Computed values

a-HfO2 with a surface OH coverage of 6.7 per nm², methoxo(methyl)bis(methylcyclopentadienyl)hafnium adsorbed on a full inhibitor layer of ethanol (bound by EtOH + OH* → C2H5O* + H2O; 5.9 per nm²), less one molecule per cell,, surface cell area 1.19 nm² by transition-state theory on HSE06-D3(BJ)//r2SCAN+rVV10 (remark: not checked against measurements; one patch of a glass that a learned potential made; with estimated vibrations) -> Arrhenius activation energy of molecular desorption at 250 °C 0.92 eV, log10 k_des (k_des in s⁻¹) for desorption of the intact molecule at 150 °C 7.8, log10 k_des (k_des in s⁻¹) for desorption of the intact molecule at 250 °C 9.9, log10 k_des (k_des in s⁻¹) for desorption of the intact molecule at 350 °C 11.3